Task: estimate the r²SCAN result for As-site Ga in the core of the 30° As-core Shockley partial in GaAs (space group F-43m) (Burgers vector 1/6⟨112⟩, line along ⟨110⟩, glide plane (111), core structure: glide set, with its core atoms paired along the line, one defect per 16.0 Å of line) (remark: not checked against measurements).
Answer: Fermi level above the bulk VBM at which the defect in the bulk changes between charge states +1 and 0 0.05 eV, Fermi level above the bulk VBM at which the defect in the bulk changes between charge states 0 and -1 0.21 eV and Fermi level above the bulk VBM at which the defect in the bulk changes between charge states -1 and -2 0.52 eV

Q: What does r²SCAN give for Si-site Ni at the Si-core 90° partial (Shockley type, basal plane) in SiC (space group P63mc) (4H polytype, Burgers vector 1/3⟨1-100⟩, line along ⟨11-20⟩, glide plane (0001), core structure: glide set, with the double-period reconstruction, one defect per 12.3 Å of line) (remark: not checked against measurements)?
A: The (+1/0) transition level above the bulk valence band maximum for the defect at the dislocation core is 0.65 eV, the (0/-1) transition level above the bulk valence band maximum for the defect at the dislocation core is 1.37 eV, the Fermi level above the bulk VBM at which the defect in the bulk changes between charge states +1 and 0 is 0.33 eV, the Fermi level above the bulk VBM at which the defect in the bulk changes between charge states 0 and -1 is 0.77 eV and the Fermi level above the bulk VBM at which the defect in the bulk changes between charge states -1 and -2 is 2.13 eV.

Task: estimate the r²SCAN result for Cu_i at the undissociated 60° dislocation core in Si (space group Fd-3m) (Burgers vector 1/2⟨110⟩, line along ⟨110⟩, glide plane (111), core structure: glide set, with a 5/7 ring and its core atoms paired along the line, one defect per 15.4 Å of line) (remark: not checked against measurements).
Answer: Fermi level above the bulk VBM at which the defect in the bulk changes between charge states +1 and 0 0.66 eV